DFT results

ωB97M-V/C-PCM//B3LYP-D4 run on aqueous reaction of water with the GeS2 model cluster GeH2(OH)-SGeH3 that breaks the Ge–S bond, 3 additional explicit water molecules, pure water, associative mechanism (remark: this method missed its lab check) finished: G(reactant complex) − G(separated reactants) at 25 °C = 18.0 kJ/mol, G_rel of the 1st TS (Ge–O formation with 3-fold H transfer, 25 °C, separated reactants as reference) = 96.0 kJ/mol, relative Gibbs energy of the intermediate adduct (25 °C, separated reactants taken as zero) = 90.4 kJ/mol, relative Gibbs energy of the post-reaction complex (25 °C, separated reactants as zero) = 42.7 kJ/mol
r²SCAN with HSE06 band edges run on α-trisilicon tetranitride, C interstitial (C_i), at the chemical-potential limit giving the lowest formation energy, Δμ(C) = 0 eV (elemental reference) (remark: a lower state may be missing; not checked against measurements) finished: charge-state +2 formation energy (EF at the VB maximum) = 2.66 eV, charge-state +1 formation energy (EF at the VB maximum) = 4.10 eV, charge-state 0 formation energy (EF at the VB maximum) = 6.39 eV, charge-state -1 formation energy (EF at the VB maximum) = 9.63 eV, charge-state -2 formation energy (EF at the VB maximum) = 12.86 eV, formation energy (EF = Eg/2) = 6.39 eV